First-principles data

Q: What does r2SCAN+rVV10 give for KLi₅Se₃ in No. 38?
A: The D_calc is 3.00 g/cm³ and the cohesive energy is 3.20 eV atom⁻¹.